crystal  system  theory  remark  result
4H-SiC  point defect N_i, 4H, q = 0, S = 1/2, approx. Cs point group  DD-PBE0 on HSE06 geometries  -  total net spin on carbon atoms 0.81 electrons; total net spin on nitrogen atoms 0.07 electrons; total net spin on silicon atoms 0.12 electrons
H_i defect in amorphous In-Ga-Zn oxide, cation ratio In:Ga:Zn = 2:3:1  number of atoms: 174, sample index: 5  r²SCAN + transition-state theory  a learned potential made the glass; the activation energy is too high, to judge by measurements  Arrhenius activation energy of the defect diffusivity (q = +1, 100–400 °C) 1.59 eV; log10 of the pre-exponential factor of the diffusion coefficient in cm²/s, q = +1, from 100 to 400 °C -0.9
gas-phase ion-pair formation e⁻ + CrCp → Cr⁺ + Cp⁻ + e⁻  -  r²SCAN-D4//ωB97X-D3(BJ)  not checked against measurements  0 K thermochemical threshold energy 7.90 eV
the gas-phase dissociative electron attachment e⁻ + Hf(SiCl3)Cl3 → Hf(SiCl3)Cl2⁻ + Cl  -  B2GP-PLYP-D3(BJ)//ωB97X-D3(BJ)  not checked against measurements  0 K thermochemical threshold energy 3.47 eV
BuOH adsorbed on diamond(100)-(2×1), with one H on each dimer atom  coverage 0.99 × 10¹⁴ cm⁻², molecular state  r²SCAN+rVV10  -  minimum non-bonding separation of adsorbate O from surface H 2.54 Å
bare Mo(110)  one impact of a neutral 5 eV H atom, incident along the normal, on a line that passes 0.87 Å from Mo at the top and 0.84 Å from Mo 2.1 Å below the top, slab at 0 K, depths below the host's highest atom, negative above it  r²SCAN molecular dynamics  one trajectory, not a mean; leaves out the loss to the electrons, which may be larger  projectile depth position (t = 0.3 fs) -2.71 Å; projectile depth position (t = 2.1 fs) -2.08 Å; projectile depth position (t = 3.8 fs) -1.44 Å; projectile depth position (t = 5.6 fs) -0.83 Å; projectile depth position (t = 5.9 fs) -0.75 Å; projectile depth position (t = 7.7 fs) -0.48 Å
SiHCl3 on the Ru/Si-terminated CsCl-type RuSi(110) surface  -  rev-vdW-DF2  some starts fell apart, so it may be short-lived  d_min(Cl–Ru), adsorbate Cl to surface Ru 2.81 Å; longest Cl–Si bond in the adsorbed species 2.07 Å; r(Si–H) within the adsorbate 1.48 Å
hydroxylated m-ZrO2(-111) at a bridging OH coverage of 4.5 nm⁻²  surface O atom (bonded to 3 Zr, and to Hf of the adsorbate; 0.7 Å below the adsorbate-free surface's top heavy atom) beside intact adsorbed HfCl4, surface coverage 0.75 nm⁻²  PBEsol ΔSCF on r²SCAN+rVV10 geometries  its lab check passed, but had no case like this; a bond of the surface opens  O 1s XPS binding energy referred to the vacuum level of the surface before adsorption and calibrated to a single measured peak 535.09 eV; ΔBE(O 1s) vs. the substrate peak 0.26 eV
SiOCH, modeled as methylated amorphous SiO2 with 2.8 Si-CH3 and 1.4 OH per nm²  RuO4 adsorbed on a full inhibitor layer of butylphosphonic acid (bound by BuPO3H2 + OH* → PC4H10O3* + H2O; 0.7 per nm²), supercell area of 1.45 nm²  transition-state theory on ωB97M-V//r²SCAN+rVV10  not checked against measurements; one patch of a glass that a learned potential made; the slab may have a lower form; with estimated vibrations  Arrhenius activation energy of molecular desorption at 250 °C 0.29 eV; log10 k_des (k_des in s⁻¹) for desorption of the intact molecule at 150 °C 12.0; log10 k_des (k_des in s⁻¹) for desorption of the intact molecule at 250 °C 12.6; log10 k_des (k_des in s⁻¹) for desorption of the intact molecule at 350 °C 13.1
H-covered Si0.5Ge0.5(001)-2×1, strained to the lattice of Si (−2.0%)  reaction BH3(g) + H* → BH2* + H2(g) (exchange with a surface group; the two bonds swap partners) at a surface Si atom, 2.36 nm² cell  HSE06-D3(BJ)//r²SCAN+rVV10  not checked against measurements; one random arrangement of the alloy; other bonds change too  Ea from an intermediate 0.75 eV; transition state energy with respect to the isolated reactants -0.14 eV; Eb,rev referenced to the adsorbed products 0.06 eV; overall reaction barrier, maximum energy rise from any state to a subsequent state, including product desorption 0.78 eV
β-Si3N4(0001) with 6.0 NH2/nm² and 6.0 NH/nm²  band of the symmetric N-H stretch of NH2 bonded to Si (2 modes per cell) at the reacting site after the step N-H* + Hf(NMe2)4 → N-Hf(NMe2)3* + HNMe2, simulation cell of 1.5 nm²  DFT (PBEsol)  not checked against measurements; the product may have lower forms; rough, from few k-points  infrared band strength per cell, summed over the two in-plane axes 210 km/mol
the gas-phase reaction B(OiPr)3 + HF → BF(OiPr)2 + iPrOH  -  CCSD(T)//PBE0-D3(BJ)  not checked against measurements; the barrier from the reactants' complex may be much higher  ΔH^‡ at 298 K for one step, referenced to isolated reactants 72.4 kJ/mol